First-principles data

crystal & space group & case & method & remark & result \\
\hline
ordered Hf0.5Zr0.5O2 & Pc & Mg replacing Hf adjacent to Ta replacing Hf, polar orthorhombic phase, Hf and Zr in alternate (001) planes, charge 0, spin 1/2, about C1 symmetry, nucleus: Hf with 7 O at 2.02 to 2.27 Å, 2.27 Å from the atom with the most spin & r2SCAN on HSE06 geometries & - & ∫(ρ↑ − ρ↓) dV over the atom's Voronoi cell -0.012 electrons \\
freestanding (111)-oriented cubic Fm-3m ZrO2 thin film with a thickness of 5 cation layers & - & O → 2 F substitution, 2 per 45 Å² on each side & r2SCAN+rVV10 & not checked against measurements; the film left that phase as it relaxed, and what it became depends on the search & interlayer relaxation between cation layers 1 and 2 relative to the bulk (numbered from the surface, averaged over both faces) 5.9 %; interlayer relaxation between cation layers 2 and 3 relative to the bulk (numbered from the surface, averaged over both faces) 4.2 % \\
polar Pca2₁ phase of HfO2 with 6.25 cat.% Y and compensating vacancies on 1.56% of O sites & - & -1% biaxial strain relative to the polar phase's (111) plane, lowest-energy orientation for this phase, one Hf30Y2O63 SQS cell & DFT (LDA) & not checked against measurements & shortest pseudocubic lattice parameter 4.985 Å; length of the middle pseudocubic axis 5.010 Å; pseudocubic long-axis length 5.168 Å \\
w-AlN & - & Sc replacing Al adjacent to Ti replacing Al, charge 0, spin 1/2, about Cs symmetry, nucleus: Ti with 4 N at 1.96 to 2.04 Å, part of the defect and with the most spin & DD-PBE0 on HSE06 geometries & - & ∫(ρ↑ − ρ↓) dV over the atom's Voronoi cell 0.831 electrons \\
WCl5 adsorbed on Si0.5Ge0.5(100), with OH on each dimer's Si and H on its Ge, on alternate sides of the row & - & coverage 0.82 per nm², intact & r2SCAN+rVV10 & the gap nearly closes, so it's sensitive to the cell and method; one random arrangement of the alloy & sum of the net atomic Bader charges over the adsorbate -0.18 e; vacuum level shift upon adsorption 0.81 eV; adsorbate magnetic moment, Hirshfeld spin analysis, magnitude 1.00 Bohr magnetons \\
CpH(ads) → Cp(ads) + H(ads) on Ir(100) & - & - & rev-vdW-DF2 & this method missed its lab check & E_a from the adsorbed reactant 0.33 eV; transition-state energy referenced to the vapour-phase reactant -2.72 eV \\
C & Fd-3m & Ar interstitial defect, neutral, defect concentration 1 × 10²⁰ cm⁻³ & PBEsol (partly with r2SCAN force constants) + T-matrix and Boltzmann transport & the same calculation in r2SCAN missed its lab check; from a small supercell, whose images affect the defect strongly & decrease in the lattice contribution to the thermal conductivity at 300 K 74 %; added lattice thermal resistivity Δ(1/κ_L) at 300 K 1.2 m K/kW \\
4H-SiC & - & Be replacing Si adjacent to Sc replacing Si, 4H polytype, charge 0, spin 1/2, on the quasi-cubic site of Si and the quasi-cubic site of Si, about C1 symmetry, nucleus: Be with 4 C at 1.76 to 1.91 Å, part of the defect, 1.91 Å from the atom with the most spin & hybrid DFT (HSE06) & - & principal ⁹Be hyperfine coupling smallest in magnitude 1.06 MHz; intermediate-magnitude principal ⁹Be hyperfine value 2.80 MHz; ⁹Be hyperfine eigenvalue with the largest magnitude -3.28 MHz \\
polar Pca2₁ phase of Hf0.5Zr0.5O2 with 12.5 cat.% Ga and compensating vacancies on 3.12% of O sites & - & 0% biaxial strain relative to the polar phase's (001) plane, lowest-energy orientation for this phase, one Hf14Zr14Ga4O62 SQS cell & r2SCAN+rVV10 & - & effective coordination number around O 3.2; average first-shell bond length of O 2.101 Å \\
titanium silicide TiSi & Pnma & random distribution of Ti on the Si sublattice, 6% Si-site defects, equivalent to 3.1 in every 100 lattice sites, spins initialized ferromagnetically & r2SCAN on PBEsol geometries & this functional tends to overestimate metals' moments; relaxed without spin & site-averaged absolute magnetic moment 0.04 Bohr magnetons; maximum absolute atomic magnetic moment 0.82 Bohr magnetons \\
SiF3–NHCH3 + H2O (aqueous Si–N cleavage, SiCN cluster model) & - & associative reaction in pure water with 3 more waters included explicitly & LC-ωPBE-D3(BJ)/SMD//B3LYP-D4 & this method missed its lab check; ωB97M-V's Si-N barriers are far below those from measured etch rates & Gibbs free energy of activation ΔG‡ at 25 °C for the greatest climb from the reactants or any previously reached minimum 54.3 kJ/mol; log10(k_Eyring/s⁻¹) per bond at 25 °C in pure water 3.3 \\
single interstitial La atom in a-Nb2O5 & - & +3 charge state, Fermi level at the middle of the gap, averaged over supercells using the most stable site in each & DFT (r2SCAN) & not checked against measurements; a learned potential made the glass; the glass settled further in some cells & formation energy in the La-rich limit (bulk La reference) -8.82 eV; solution energy (atomic La reference) -12.75 eV \\